{"compound": "dolomite-type SrSn(BO3)2", "method": "an optimally tuned hybrid with spin-orbit coupling", "calculated band gap [eV]": 7.39}
{"compound": "MgAl28O42", "space_group": "R-3", "system": "no spin", "method": "DFT-r2SCAN", "volume [Å³ per atom]": 8.7}
{"compound": "PdCu3Ga8", "space_group": "Pm-3m, No. 221", "method": "DFT-r2SCAN", "formation energy [eV per atom]": -0.19}
{"compound": "Li9SrPd3", "space_group": "C2/m", "system": "(010) surface", "method": "r²SCAN+rVV10", "surface energy [J/m²]": 0.61}